{"formula": "m-hafnium dioxide", "case": "complex formed by Zr incorporated on the Hf sublattice and Ti incorporated on the Hf sublattice, charge -2, spin 1, about C1 symmetry, nucleus: Zr with 7 O at 1.96 to 2.31 Å, part of the defect, 3.91 Å from the atom with the most spin", "xc": "DD-PBE0 on HSE06 geometries", "remark": "hardly checked against measurements for such a metal; the isotropic part lacks core polarization", "⁹¹Zr dipolar hyperfine term T (A∥ = a_iso + 2T) [MHz]": 0.45}
{"formula": "HfZrO4", "sg": "Pc", "case": "C on O's site next to Sc on Hf's site, polar orthorhombic phase, Hf and Zr in alternate (001) planes, charge +2, spin 1/2, on the O site with 1 Hf and 2 Zr at a mean 2.11 Å, about C1 symmetry, nucleus: Zr with 6 O at 2.02 to 2.35 Å and 1 C at 2.22 Å, 2.22 Å from the atom with the most spin", "xc": "DD-PBE0 on HSE06 geometries", "remark": "the isotropic part lacks core polarization", "⁹¹Zr dipolar hyperfine term T (A∥ = a_iso + 2T) [MHz]": -11.1}
{"formula": "monoclinic zirconium oxide", "sg": "No. 14", "case": "Sc incorporated on the Zr sublattice, charge +1, spin 1, about C1 symmetry, nucleus: Zr with 7 O at 2.06 to 2.25 Å, 2.19 Å from the atom with the most spin", "xc": "r2SCAN on HSE06 geometries", "remark": "a lower, rearranged state exists; the isotropic part lacks core polarization; in a test radical the isotropic part was over 25% off the all-electron value", "⁹¹Zr dipolar hyperfine term T (A∥ = a_iso + 2T) [MHz]": 0.25}
{"formula": "aluminium nitride", "case": "complex formed by Zr incorporated on the Al sublattice and Hf incorporated on the Al sublattice, charge -1, spin 1/2, about Cs symmetry, nucleus: Zr with 5 N at 2.11 to 2.67 Å, part of the defect and with the most spin", "xc": "PBEsol on HSE06 geometries", "remark": "hardly checked against measurements for such a metal; the orbital term is left out, and may be large; the isotropic part lacks core polarization", "⁹¹Zr dipolar hyperfine term T (A∥ = a_iso + 2T) [MHz]": 9.68}
{"formula": "zircon (ZrSiO4)", "case": "complex formed by an O monovacancy and La incorporated on the Zr sublattice, charge 0, spin 1/2, about Cs symmetry, nucleus: Zr with 7 O at 2.06 to 2.26 Å, 3.17 Å from the atom with the most spin", "xc": "DD-PBE0 on HSE06 geometries", "remark": "this charge is never the stable one; the isotropic part lacks core polarization", "⁹¹Zr dipolar hyperfine term T (A∥ = a_iso + 2T) [MHz]": -2.74}
{"formula": "cubic yttrium(III) oxide", "sg": "No. 206", "case": "complex formed by Zr incorporated on the Y sublattice and Zr incorporated on the Y sublattice, charge -1, spin 1/2, on the Y site with 6 O at a mean 2.28 Å and the Y site with 6 O at a mean 2.28 Å, about C1 symmetry, nucleus: Zr with 6 O at 2.10 to 2.81 Å, part of the defect, 3.49 Å from the atom with the most spin", "xc": "hybrid DFT (HSE06)", "remark": "hardly checked against measurements for such a metal; the orbital term is left out, and may be large; the isotropic part lacks core polarization", "⁹¹Zr dipolar hyperfine term T (A∥ = a_iso + 2T) [MHz]": 0.34}
{"formula": "A-lanthanum(III) oxide", "case": "complex formed by Zr incorporated on the La sublattice and Hf incorporated on the La sublattice, charge +1, spin 1/2, about Cs symmetry, nucleus: Zr with 5 O at 2.05 to 2.16 Å, part of the defect and with the most spin", "xc": "DD-PBE0 on HSE06 geometries", "remark": "this charge is never the stable one; the isotropic part lacks core polarization", "⁹¹Zr dipolar hyperfine term T (A∥ = a_iso + 2T) [MHz]": -7.35}